First-principles data

1. monoclinic HfO2 (space group P21/c), interstitial Au, net spin 1 μB at charge +2 and 0 μB at charge +1: r²SCAN (remark: one charge is never the lowest (negative U); other motions may carry the capture; one vibration describes it poorly; such barriers missed their lab check, and real ones can be far lower) non-radiative electron-capture barrier by Marcus theory, starting from charge state +2 0.39 eV